compound & symmetry & case & method & remark & result & lab value \\
\hline
orthorhombic Sn$_2$BiScBa$_2$O$_9$ & Cmmm & - & HSE06+BSE & - & exciton binding energy (lowest direct state) 0.383 eV; energy of the lowest optically active exciton 3.190 eV; optical reflectance for 589 nm light 16.82 %; refractive index at a wavelength of 589 nm 2.391 & - \\
orthorhombic Na3O4Pu & Fmmm & (001) in-plane biaxial strain of +3.6% & r²SCAN & - & maximum site-projected spin moment 3.448 Bohr magnetons & - \\
Mg2CdZnTe4 & I-42m & - & r²SCAN & - & hole effective mass m$_h$* harmonically averaged over directions 0.346 mₑ & - \\
CsCl-type cobalt monosilicide & - & spins ferromagnetic & GGA-PBEsol & - & formation energy per atom -0.50 eV atom⁻¹ & CoSi (P213): formation enthalpy = -95.9 kJ/mol, or -0.497 eV/atom (298 K) \\
tetragonal ordered Sr$_{0.8}$Ca$_{0.2}$O & I4/m & - & WC & - & computed band gap 3.27 eV & - \\
trigonal Zn$_5$HgTe$_6$ & P3m1 & - & PBEsol+D3(BJ) & - & computed minimum direct energy gap 0.411 eV & - \\
Cr4BC & I422 & -0.8% biaxial strain in the (001) plane & GGA-PBEsol & - & mean density of states in a window of roughly ±0.2 eV centred on E$_F$ 0.845 states/eV per atom; strain energy 2.212 meV atom⁻¹; average in-plane normal stress (+ tensile, − compressive) -4.785 GPa & - \\
orthorhombic selenium(IV) oxide (SeO$_2$) & Aea2 & - & MGGAC & doubtful & hole effective mass m$_h$* harmonically averaged over directions 1.777 mₑ & - \\